| Compound | Symmetry | System | Method | Si-site substitutional solution enthalpy of Sn [eV] | ΔH_sol(Sn on Si site) at saturation [eV] | Misfit volume of substitutional tin on the silicon sublattice [Å3] |
|---|---|---|---|---|---|---|
| Co3NiSi4 | #146 | dilute Sn solute | r2SCAN meta-GGA | 2.18 | 2.18 | 9.8 |